First-principles data

Calculations on a nearest-neighbor N_O–N_O pair in baddeleyite (zirconium dioxide) (charge +1, spin 1/2, on the O site with 3 Zr at a mean 2.09 Å and the O site with 3 Zr at a mean 2.09 Å, about C1 symmetry, nucleus: Zr with 6 O at 2.06 to 2.29 Å and 1 N at 2.21 Å, 2.21 Å from the atom with the most spin) with r2SCAN on HSE06 geometries (remark: the isotropic part lacks core polarization; in a test radical the isotropic part was over 25% off the all-electron value) yield an axial ⁹¹Zr hyperfine coupling b (A∥ = a + 2b) of -0.96 MHz.